Calculated properties

(010) ScGaN2 surface [#26], thickness t = 11.8 Å by PBE -> ionization energy 3.80 eV
La2HfTiO7 [#74] by rSCAN (remark: doubtful: it includes the strain energy of another functional's geometry) -> mixing energy relative to La2Ti2O7 and La2Hf2O7 in the Fd-3m structure 1.829 meV/atom
Be3Cu [#12] by PBEsol (remark: doubtful: it includes the strain energy of another functional's geometry) -> ΔHf -0.06 eV per atom
Hf2Al3 [Fdd2] by PBEsol -> near-Fermi-level density of states (DOS, window half-width ≈ 0.2 eV) 0.506 states/eV per atom
α-AlF3 [R-3c], Si substituting for Al, 1 in 8 by PBE+D3 (remark: doubtful: it includes the strain energy of another functional's geometry) -> substitution energy E_sub 5.81 eV
Cs2SrPbF6 [Fm-3m] by PBEsol -> ΔHf -2.98 eV per atom
CaMg4O5 [R-3m] by MACE-MPA-0+D3(BJ) (machine-learned potential) -> Hill shear modulus 110.2 GPa, polycrystalline Young's modulus (Hill) 265.9 GPa, elastic stiffness constant C11 294.6 GPa, elastic stiffness constant C12 84.33 GPa, elastic stiffness constant C13 67.75 GPa, elastic stiffness constant C33 328.1 GPa
CoAl, thin (110)-oriented layer, roughly 10 angstroms thick by PBE -> work function 4.95 eV
Hf2ZrSe5Te [#156], Bi substituting for Te, 1 of 4 replaced by r2SCAN+rVV10 -> near-Fermi-level density of states (DOS, window half-width ≈ 0.4 eV) 0.172 states/eV per atom
alpha-TiCl3, free-standing 2D crystal, 3L by PBE+D3(BJ) -> near-Fermi-level density of states (DOS, window half-width ≈ 0.2 eV) 0.672 states/eV per atom, spin polarization around the Fermi energy 99.98 %, largest on-site spin moment 0.758 μB
YNi4B [#191] by PBEsol -> a 4.915 Å, cell parameter along the c axis 6.866 Å
MoSi [#198] by r²SCAN -> near-Fermi-level density of states (DOS, window half-width ≈ 0.2 eV) 0.630 states/eV per atom